Computed values

With transition-state theory on rev-vdW-DF2//r2SCAN+rVV10, we obtain for the reaction O-ZrCl(OH)2* + H2O → O-Zr(OH)3* + HCl (co-reactant's ligand exchange; following O-H* + ZrCl4 → O-ZrCl3* + HCl and then O-ZrCl3* + H2O → O-ZrCl2(OH)* + HCl and then O-ZrCl2(OH)* + H2O → O-ZrCl(OH)2* + HCl; the grafted Zr is bonded to one O and one OH of the surface) on α-cristobalite SiO2(101) surface with 4.9 single silanol groups/nm² (1.63 nm² supercell) (remark: r2SCAN+rVV10 missed its lab check on barriers; the products lie above the transition state; the saddle may be that of another motion) a log10 of the reaction rate per free site (s⁻¹) from the gas phase at 1 Torr and 100 °C of 2.5, a log10 of the reaction rate per free site (s⁻¹) from the gas phase at 1 Torr and 200 °C of 2.6, a log10 of the reaction rate per free site (s⁻¹) from the gas phase at 1 Torr and 300 °C of 2.7, a log10 of the reaction rate per free site (s⁻¹) from the gas phase at 1 Torr and 400 °C of 2.8, a log_10 k(100 °C) for barrier crossing by the adsorbed reactant (k in s⁻¹) of 4.3 and a log_10 k(200 °C) for barrier crossing by the adsorbed reactant (k in s⁻¹) of 6.0.